Simulation summary

hybrid DFT (HSE06) run on GeLi₂SSe₃Th (Pm, #6) (remark: doubtful: the cell and its end members may not have kept one structure) finished: excess enthalpy over a mechanical mixture of P2/m Li₂ThGeSe₄ and P2/m Li₂ThGeS₄ = -9.019 meV atom⁻¹